{"compound": "monoclinic LaRhAu2", "space_group": "C2/c, #15", "method": "r²SCAN", "resistivity times mean free path along worst axis [×10⁻¹⁶ Ω m²]": 29.3}
{"compound": "tetragonal IrCuGe4", "space_group": "I4/mcm, #140", "method": "r²SCAN", "resistivity times mean free path along worst axis [×10⁻¹⁶ Ω m²]": 83.3}
{"compound": "tetragonal BaIn2Ga2", "space_group": "I4/mmm, #139", "method": "r²SCAN", "resistivity times mean free path along worst axis [×10⁻¹⁶ Ω m²]": 50.8}
{"compound": "orthorhombic Mg2Zn3Ga4", "space_group": "Fmmm, #69", "method": "r²SCAN", "resistivity times mean free path along worst axis [×10⁻¹⁶ Ω m²]": 11.8}
{"compound": "tetragonal Y2NiAl8", "space_group": "P4/mmm, #123", "method": "r²SCAN", "resistivity times mean free path along worst axis [×10⁻¹⁶ Ω m²]": 35.9}
{"compound": "Mg3Rh2Cu", "space_group": "Cmmm", "method": "r²SCAN", "resistivity times mean free path along worst axis [×10⁻¹⁶ Ω m²]": 25.6}
{"compound": "Y5Mg4Hf", "space_group": "P4/mmm", "method": "r²SCAN", "resistivity times mean free path along worst axis [×10⁻¹⁶ Ω m²]": 34.2, "spin polarisation of current [%]": -18}
{"compound": "Dy2Ir3Ge5", "space_group": "Ibam", "method": "r²SCAN", "resistivity times mean free path along worst axis [×10⁻¹⁶ Ω m²]": 34.5}
{"compound": "orthorhombic Mo2NiRh", "space_group": "Pmmn, #59", "method": "r²SCAN", "resistivity times mean free path along worst axis [×10⁻¹⁶ Ω m²]": 12.0}
{"compound": "LuPdZn", "space_group": "P-62m", "method": "r²SCAN", "resistivity times mean free path along worst axis [×10⁻¹⁶ Ω m²]": 20.3}
{"compound": "La2YSb3", "space_group": "C2/m", "method": "r²SCAN+rVV10", "resistivity times mean free path along worst axis [×10⁻¹⁶ Ω m²]": 134}
{"compound": "La5Fe2", "space_group": "C2/c", "method": "r²SCAN", "resistivity times mean free path along worst axis [×10⁻¹⁶ Ω m²]": 51.0}